First-principles data

According to HISS, the (110) surface of Cs2Sb (Pnma) (8.8 Å film) has an electron affinity of 1.22 eV.
At the TASK level, the (010) face of calcium lanthanum silver telluride (CaLaAgTe3) (P2_1/m, No. 11) (4.3 Å thick film) shows an electron affinity of 2.96 eV.
According to r²SCAN, the Sn2Si5C (010) surface (Cm, No. 8) (3.9 Å thick film) has an electron affinity of 4.28 eV.
According to DFT-LDA, a sheet of scandium tantalum sulfide (ScTaS4) (P2/m, No. 10) (2-layer-thick film) has an electron affinity of 6.16 eV.